Simulation summary

## 4H-SiC (P6_3mc, No. 186), Al–B complex (Al_{Si}–B_{Si}), 4H polytype, charge -1, spin 1/2, on the hexagonal site of Si and the quasi-cubic site of Si, about Cs symmetry, nucleus: C with 3 Si at 1.86 Å, with the most spin
PBEsol on HSE06 geometries results
isotropic HFCC for ¹³C: 62.4 MHz
anisotropic ¹³C HFC A_aniso (A∥ = A_iso + 2A_aniso): 44.1 MHz
spin-up minus spin-down electron count in the atom's Voronoi cell: 0.494 electrons

## diamond (C), W substitutional (W_{C}), charge 0, spin 1, about Td symmetry, nucleus: C with 4 C at 1.52 to 1.54 Å, 5.07 Å from the atom with the most spin, mean of 12 alike
PBEsol on HSE06 geometries results
isotropic HFCC for ¹³C: 1.37 MHz
anisotropic ¹³C HFC A_aniso (A∥ = A_iso + 2A_aniso): 0.14 MHz
spin-up minus spin-down electron count in the atom's Voronoi cell: 0.001 electrons